At the HSE06 level, substitutional vanadium on the Si site paired with substitutional Cl on the C site in 4H-SiC [P63mc] (4H polytype, charge +1, spin 3/2, on the quasi-cubic site of C and the quasi-cubic site of Si, about Cs symmetry, nucleus: C with 4 Si at 1.87 to 1.89 Å, 5.9 Å from the atom with the most spin) shows a smallest-magnitude principal value of the ¹³C hyperfine tensor of 9.23 MHz, a principal ¹³C hyperfine coupling constant of intermediate magnitude of 9.24 MHz, a largest-magnitude principal value of the ¹³C hyperfine tensor of 10.6 MHz and a core-polarization contribution to the ¹³C isotropic hyperfine coupling constant of -0.04 MHz.